{"formula": "CuAu-ordered In0.5Ga0.5Sb", "sg": "P-4m2", "case": "+1% biaxial strain in the (001) plane", "xc": "DFT (LDA)", "E_strained − E_unstrained [meV/atom]": 1.436, "mean in-plane stress σ∥ (positive = tensile) [GPa]": 0.720}
{"formula": "Ti2NbWCo8", "sg": "Pmm2", "case": "+2% biaxial strain in the (010) plane", "xc": "DFT-PBEsol", "remark": "doubtful", "E_strained − E_unstrained [meV/atom]": 12.24}
{"formula": "2H-SiC", "sg": "P63mc", "case": "+1.5% biaxial strain in the (0001) plane, other dimensions held", "xc": "PET-OMat-S (machine-learned potential)", "E_strained − E_unstrained [meV/atom]": 8.392, "mean in-plane stress σ∥ (positive = tensile) [GPa]": 8.263}
{"formula": "NbVW2", "sg": "P2/m", "case": "+2.4% uniaxial strain along [010], other dimensions held", "xc": "SevenNet-l3i5 (machine-learned potential)", "E_strained − E_unstrained [meV/atom]": 8.261, "σ (uniaxial, tension positive) [GPa]": 6.782}
{"formula": "LaAgTi2O6", "sg": "P4/mmm", "case": "+2.4% biaxial strain in the (001) plane", "xc": "MACE-MPA-0+D3(BJ) (machine-learned potential)", "E_strained − E_unstrained [meV/atom]": 13.07, "mean in-plane stress σ∥ (positive = tensile) [GPa]": 7.138}
{"formula": "β-NiZn", "sg": "Pm-3m", "case": "-3.6% uniaxial strain along [001]", "xc": "MACE-MPA-0 (machine-learned potential)", "E_strained − E_unstrained [meV/atom]": 1.514, "σ (uniaxial, tension positive) [GPa]": -1.405}
{"formula": "ordered Ga1.5Al0.5O3", "sg": "Cm", "case": "+2% uniaxial strain along [010], other dimensions held", "xc": "DFT-PBEsol", "E_strained − E_unstrained [meV/atom]": 3.945, "σ (uniaxial, tension positive) [GPa]": 6.523}
{"formula": "Sc4AlN5", "sg": "R-3m", "case": "+2.4% biaxial strain in the (0001) plane", "xc": "DFT-PBEsol", "E_strained − E_unstrained [meV/atom]": 18.50, "mean in-plane stress σ∥ (positive = tensile) [GPa]": 11.36}
{"formula": "ordered Ga0.5Al0.5P", "sg": "R3m", "case": "-1.5% biaxial strain in the (0001) plane", "xc": "DFT-PBEsol", "E_strained − E_unstrained [meV/atom]": 5.096, "mean in-plane stress σ∥ (positive = tensile) [GPa]": -2.718}
{"formula": "WNi", "sg": "P4/mmm", "case": "+0.8% biaxial strain in the (001) plane", "xc": "CHGNet 0.3.0 (machine-learned potential)", "E_strained − E_unstrained [meV/atom]": 1.246, "mean in-plane stress σ∥ (positive = tensile) [GPa]": 1.632}
{"formula": "Bi3SbS3Te3", "sg": "R3m", "case": "+2% uniaxial strain along [1-100], other dimensions held", "xc": "PBE+D3(BJ)", "E_strained − E_unstrained [meV/atom]": 2.709, "σ (uniaxial, tension positive) [GPa]": 1.489}
{"formula": "ordered Sn0.25Ge0.25Si0.5O2", "sg": "C2", "case": "-3% biaxial strain in the (001) plane", "xc": "rigid-ion Morse (force field)", "E_strained − E_unstrained [meV/atom]": 1.232, "mean in-plane stress σ∥ (positive = tensile) [GPa]": -0.218}
{"formula": "rock-salt PbTe", "sg": "Fm-3m", "case": "+0.75% uniaxial strain along [111]", "xc": "CHGNet 0.3.0 (machine-learned potential)", "E_strained − E_unstrained [meV/atom]": 0.080, "σ (uniaxial, tension positive) [GPa]": 0.097}
{"formula": "gamma-InSe", "case": "+1% uniaxial strain along [11-20]", "xc": "PBE+D3(BJ)", "E_strained − E_unstrained [meV/atom]": 0.460, "σ (uniaxial, tension positive) [GPa]": 0.516}
{"formula": "RuCo2NiSi8", "sg": "Pmmm", "case": "+2.4% shear strain between [010] and [100]", "xc": "PET-OMat-S (machine-learned potential)", "E_strained − E_unstrained [meV/atom]": 1.547, "τ [GPa]": 1.563}
{"formula": "rock-salt LiCl", "sg": "Fm-3m", "case": "-1% uniaxial strain along [111]", "xc": "BLYP", "E_strained − E_unstrained [meV/atom]": 0.401, "σ (uniaxial, tension positive) [GPa]": -0.573}
{"formula": "perovskite KMgF3", "case": "+3% uniaxial strain along [110]", "xc": "DFT-PBEsol", "E_strained − E_unstrained [meV/atom]": 3.549, "σ (uniaxial, tension positive) [GPa]": 3.293}
{"formula": "FePI", "sg": "Pmn21", "case": "+1% uniaxial strain along [010]", "xc": "revPBE", "E_strained − E_unstrained [meV/atom]": 0.521, "σ (uniaxial, tension positive) [GPa]": 0.768}
{"formula": "ordered Hf0.5Ti0.5GeSi", "sg": "F222", "case": "-1% uniaxial strain along [100]", "xc": "DFT-PBEsol", "remark": "doubtful", "E_strained − E_unstrained [meV/atom]": 1.257}
{"formula": "BiScSTe2", "case": "atomically thin sheet, +3% biaxial strain in its plane", "xc": "MACE-MPA-0 (machine-learned potential)", "E_strained − E_unstrained [meV/atom]": 11.84, "mean in-plane 2D stress (positive = tensile) [N/m]": 2.045}
{"formula": "cubic ReO3", "sg": "Pm-3m", "case": "-1% uniaxial strain along [001]", "xc": "MACE-MPA-0 (machine-learned potential)", "E_strained − E_unstrained [meV/atom]": 2.574, "σ (uniaxial, tension positive) [GPa]": -6.170}
{"formula": "Ga2Al4As3Sb3", "sg": "Cm", "case": "+6.75% shear strain between [100] and [010]", "xc": "BLYP", "E_strained − E_unstrained [meV/atom]": 15.58, "τ [GPa]": 2.626}
{"formula": "trigonal Se", "case": "-2.4% biaxial strain in the (0001) plane", "xc": "DFT (LDA)", "E_strained − E_unstrained [meV/atom]": 5.353, "mean in-plane stress σ∥ (positive = tensile) [GPa]": -1.296}
{"formula": "C15 CaAl2", "sg": "Fd-3m", "case": "+3% biaxial strain in the (001) plane", "xc": "PET-OMAD-S (machine-learned potential)", "E_strained − E_unstrained [meV/atom]": 12.27, "mean in-plane stress σ∥ (positive = tensile) [GPa]": 2.025}